According to r2SCAN, V5GaSi2 [I4/mcm] has an unscreened free-carrier plasma energy ħω_p of 2.41 eV, a minimum principal-axis bare plasma energy ħω_p,min of 2.31 eV, a lowest plasmon energy ħω_pl of 19.94 eV, a fraction of incident sunlight absorbed by an opaque specimen of 42 %, a visible light transmission (VLT) through a 10 nm film of 22 % and a width of the hyperbolic frequency range of 0.00 eV.
At the r2SCAN+rVV10 level, C3H10ClNO3 [P212121] shows an n-type DOS effective mass of 5.9 m0, an effective density of states in the conduction band at room temperature of 3.6e+20 cm^-3, an E_CB2 − E_CB1 of 0.00 eV, a hole effective mass mp* of 9.5 m0, a hole density-of-states effective mass of 11 m0 and a NV (300 K) of 8.8e+20 cm^-3.
According to r2SCAN, Ga6Pt4Sr [#187] has a resistivity × MFP, worst axis of 21.2 ×10⁻¹⁶ Ω m².
At the r2SCAN level, Au4Pd5Ti [#12] shows an average interband ε₂ between 800 and 2500 nm of 61.
At the r2SCAN level, LaNiPtZn [R3m] shows a Ni NQCC (absolute value) of 13.7 MHz, a highest zero-field quadrupole resonance frequency of the Ni nuclei of 6.87 MHz, a zinc electric field gradient (Vzz) of 8.62 ×10²¹ V/m², an EFG asymmetry parameter η at the Zn site of 0.00, a Zn NQCC (absolute value) of 25.4 MHz and a highest zero-field quadrupole resonance frequency of the Zn nuclei of 7.63 MHz.
According to r2SCAN, Ge4MgRu [#140] has an interband part of Im ε(ω) at a photon energy of 3 eV of 20 and an interband part of Im ε(ω) at a photon energy of 5 eV of 15.
At the r2SCAN+rVV10 level, AgS8Ta4 [#6] shows a resistivity × MFP, worst axis of 692 ×10⁻¹⁶ Ω m².
At the r2SCAN level, DyK2O8RbV2 [#164] shows a me* of 1.70 m0.
According to r2SCAN, Ag5BiMg6 [#71] has a reflectance at 450 nm of 74 %, a reflectance at 550 nm of 77 %, a reflectance at 633 nm of 77 % and a reflectance at 650 nm of 77 %.
According to r2SCAN, HfMn2 [#166] has a net spin moment of 0.7 μ_B/atom.
At the r2SCAN level, Mg2SnY [#123] shows a color coordinate L* of 79, a colour parameter a* of -3, a CIE 1976 b* coordinate of -3 and a chroma in the CIE L*a*b* colour space of 4.
According to r2SCAN, Al2Ga2Nd [#139] has a real part ε1 of the complex permittivity for 633 nm light of -4.2 and an imaginary permittivity ε″ at 633 nm of 26.
At the r2SCAN level, Mn4RuTi5 [#123] shows a G of 70.4 GPa, an elastic modulus (E) of 166 GPa, a Poisson ratio of 0.18, a ρ of 6.68 g/cc, an inverse volume compressibility of 85.4 GPa and a universal anisotropy factor AU of 0.11.
At the r2SCAN level, B2Ru5Sc2Sn [#127] shows an unscreened free-carrier plasma energy ħω_p of 3.60 eV, a minimum principal-axis bare plasma energy ħω_p,min of 2.34 eV, a lowest plasmon energy ħω_pl of 21.42 eV, a fraction of incident sunlight absorbed by an opaque specimen of 46 %, a visible light transmission (VLT) through a 10 nm film of 34 % and a width of the hyperbolic frequency range of 0.00 eV.
According to r2SCAN, In3Mg4Rh2 [#12] has a plasma frequency of 4.83 eV, an rms Fermi velocity ⟨v_F²⟩^(1/2) of 6.28 ×10⁵ m/s, a ρλ of 14.3 ×10⁻¹⁶ Ω m², a smallest principal plasma frequency of 4.09 eV, a maximum plasma frequency of 5.85 eV and a resistivity–mean free path product along the best axis of 10.4 ×10⁻¹⁶ Ω m².
According to r2SCAN+rVV10 shifted to the HSE06 gap, C9H10BF4NO2 [#2] has a photon energy hν at the 1 per micron onset of direct absorption of 3.73 eV, a calculated onset–gap separation (E_onset − E_gap) of 0.08 eV, a photon energy hν at the 10 per micron onset of direct absorption of 3.73 eV, a direct absorption coefficient at 589 nm of 0.00 per μm and a η_max of an ideal 0.5 μm thick solar cell (direct transitions only) of 0.5 %.
At the r2SCAN level, In4Rh2SrY [#38] shows a strontium electric field gradient (Vzz) of 4.82 ×10²¹ V/m², an EFG asymmetry parameter η at the Sr site of 0.73, a Sr NQCC (absolute value) of 35.5 MHz, a highest zero-field quadrupole resonance frequency of the Sr nuclei of 5.66 MHz, an yttrium electric field gradient (Vzz) of 8.08 ×10²¹ V/m² and an EFG asymmetry parameter η at the Y site of 0.98.
According to r2SCAN, IrYZn [#62] has an average interband ε₂ between 800 and 2500 nm of 33.
According to r2SCAN+rVV10, RbS3Sn [#2] has a normalized first moment of the occupied S 3p projected density of states about the VBM of -2.15 eV.
According to r2SCAN, Cu2In7Sr3 [#166] has an average Bader volume per Sr atom of 21.5 Å^3, an average Bader volume per Cu atom of 18.4 Å^3 and an average Bader volume per In atom of 29.2 Å^3.
At the r2SCAN level, HoNiAl2 [Cmcm] shows a color coordinate L* of 78, a colour parameter a* of 0.00, a CIE 1976 b* coordinate of 1 and a chroma in the CIE L*a*b* colour space of 1.
At the r2SCAN shifted to the HSE06 gap level, 24R-silicon carbide shows a refractive index perpendicular to the c axis at 589 nm of 2.56 and a refractive index nc at 589 nm of 2.59. In experiments on SiC (hexagonal moissanite, P63mc), the refractive index is 2.691 (single crystal, at 589 nm, along c). In experiments on SiC (α, P63mc), the refractive index is 2.627 (single crystal, at 671 nm, in the basal plane).
At the r2SCAN level, GaS8W4 [#216] shows a nearest-neighbour Ga–S distance of 2.29 angstrom and a nearest-neighbour W–S distance of 2.35 angstrom.
At the r2SCAN level, L12 GeMn3 [#221] shows a volume-normalised absorption cross-section of a small spherical particle in water over 400–700 nm of 15 μm²/μm³ and a volume-normalised absorption cross-section of a small spherical particle in water over 700–1350 nm of 4.7 μm²/μm³.